* Sn3SbTe2 [P-3m1]: r2SCAN+rVV10 plasma frequency ωp along a 4.86 eV, plasma frequency for light polarized along b 4.86 eV, c-axis plasma frequency 4.84 eV, largest principal plasma frequency 4.86 eV
* Sn2CaTe3 [P-3m1]: r2SCAN+rVV10 V/N 32 Å3/atom